Mo₅WTa (I4mm), hafnium at the molybdenum position (Hf_Mo) (site 1 of 5), 1 out of 25 by DFT (PBEsol) → ΔE_sub 0.67 eV
AlNi₇ (I4/mmm) by r2SCAN meta-GGA → ΔHf -0.20 eV/atom